* Rb2AuI (R-3m): TPSS E$_{form}$ -0.85 eV/atom
* Ni$_{2}$Ta (Fd$\bar{3}$m, No. 227): LDA E$_{form}$ -0.27 eV/atom
* CHf$_{2}$N (P4/nmm, No. 129): LDA E$_{form}$ -1.67 eV/atom
* Cd2SiGeN4 (I-4): PBEsol+D3(BJ) E$_{form}$ -0.45 eV/atom
* HfO$_{4}$V (I4$_{1}$md, No. 109): r²SCAN E$_{form}$ -3.12 eV/atom
* ClCsLi$_{2}$Te (I4mm, No. 107): PET-OMAD-S (machine-learned potential) E$_{form}$ -1.38 eV/atom
* ORa$_{4}$S$_{3}$ (C2/m, No. 12): r²SCAN E$_{form}$ -2.22 eV/atom
* ordered Hg$_{0.4}$Zn$_{0.6}$S$_{0.2}$Se$_{0.8}$ (R3m, No. 160): rVV10 (remark: doubtful: it includes the strain energy of another functional's geometry) E$_{form}$ -0.44 eV/atom
* Cs2Na2HgAs2 (R-3m): LAK E$_{form}$ -0.41 eV/atom
* Sc7AlN8 (P4/mmm): HSE06 E$_{form}$ -1.95 eV/atom
* IrCuAl2 (P-6m2): r²SCAN+rVV10 E$_{form}$ -0.38 eV/atom
* ordered Mg$_{0.5}$Cd$_{0.25}$Zn$_{0.25}$O (R$\bar{3}$m, No. 166): PBEsol+D3(BJ) (remark: doubtful: it includes the strain energy of another functional's geometry) E$_{form}$ -2.03 eV/atom